Computed values

When NbTa<sub>3</sub>N<sub>4</sub> (C2/m, #12) is calculated with SCAN (remark: doubtful: it includes the strain energy of another functional's geometry), the energy relative to the Imm2 order is 0.133 meV/atom.